Computed values

formula & space group & case & functional & remark & result \\
\hline
the gas-phase protolysis Ir(OH)2F4 + H2O → Ir(OH)3F3 + HF & - & - & CCSD(T)//ωB97X-D3(BJ) & the same calculation in ωB97M-V missed its lab check on transition metals' reaction enthalpies; strong spin-orbit coupling is left out & enthalpy of reaction at 298 K -30.7 kJ mol⁻¹ \\
otherwise H-covered Si(110) & - & reaction PH2* + H* → PH* + H2(g) (elimination from an adsorbed fragment; the group's H leaves with the other site's H) at two bonded surface atoms (Ge-PH2 and Ge-H), 1.25 nm² cell & r²SCAN+rVV10 & its k-points omit Γ, so the gap may be too wide; the path's product lies well above the lowest & vacuum-aligned highest occupied eigenvalue of the slab in the final state without any gas-phase product -5.13 eV; slab LUMO energy relative to vacuum after the reaction step (any gaseous product removed) -4.10 eV \\
wurtzite ZnO with Co on 16.7% of the cation sites & - & stress-free, one quasi-random Zn40Co8O48 cell, single domain & HSE06 hybrid DFT & not checked against measurements; an electronic state is unsure & e33 1.11 C m⁻²; e31 -0.53 C m⁻²; e15 -0.41 C m⁻²; effective thin-film piezoelectric coefficient e31,f -1.08 C m⁻² \\
aqueous cleavage of the Ti-N bond of Ti(OOH)(OH)2-NHTi(OH)3 (a cluster model of titanium nitride in peroxide) by HO2⁻ (keeping its O-O bond) & - & 1 M etchant, 3 more waters treated explicitly, bond from the metal to the incoming group forms first & B3LYP-D4/C-PCM & this method missed its lab check; the metal has fewer neighbors than in many solids, so may react far more easily than its film; the metal may hold too few waters; ωB97M-V's barriers on metals are below measured ones; forms with a further bridge, which can be much lower, were left out & ΔG at 25 °C from the lower to the upper of the two points defining the ωB97M-V barrier 43.7 kJ mol⁻¹ \\
β-gallia & C2/m & Be–Hf complex (Be_Ga–Hf_Ga), charge 0, on the Ga site with 6 O at 1.94 to 2.08 Å and the Ga site with 4 O at 1.84 to 1.87 Å, atom: Be with 4 O at 1.63 to 1.74 Å, part of the defect & r2SCAN meta-GGA & - & net Bader charge on Be in the ground state 1.75 e \\
W(110)/w-Al0.67Sc0.33N(0001)/W(110) capacitor in short circuit & - & 8 cation planes thick, ordered alloy with zigzag chains of the rarer cation, bcc W strained to fit the film, abrupt single-domain model, with 1/3 N removed for each outermost cation at its top interface, polarized away from the top interface & RPBE on r²SCAN+rVV10 geometries & not checked against measurements & out-of-plane electric field in the film (negative when opposite to the polarization) 2.8 MV/cm \\
cubic HfC (hafnium monocarbide) & Fm-3m & Os impurity, element-rich limits at μi = μi(pure element) or where a vacancy formation energy reaches zero, other compounds neglected & optB86b-vdW on r²SCAN geometries & the same calculation in r2SCAN missed its lab check; this route is in doubt & activation energy for Hf-vacancy-mediated diffusion at equilibrium under Hf-rich conditions, referenced to the most stable site 12.18 eV; equilibrium activation energy Q for diffusion via Hf vacancies in the C-rich limit, measured from its lowest-energy site 10.76 eV \\
TiSi2(C54)(001), rearranged from the bare surface, at 0.6 adsorbed O per nm² & - & removal of one surface atom as SiO(g), 1.57 nm^2 surface supercell & r²SCAN+rVV10 & not checked against measurements; a rebuilt layer, which a real surface needn't reach; an upper bound & removal energy at the easiest site found, with any ligands taken from the surface 4.40 eV \\